Computed values

single Cl adatom on the Ru(0001) surface | r2SCAN+rVV10 (remark: the program warned about an electronic state) | distance to the nearest Ru atom (at the easiest hop's saddle): 2.42 Å | height above the clean surface's outermost atom (at the easiest hop's saddle): 2.02 Å | Bader charge (at the easiest hop's saddle): -0.49 e | magnitude of its Hirshfeld spin moment (at the easiest hop's saddle): 0.00 μB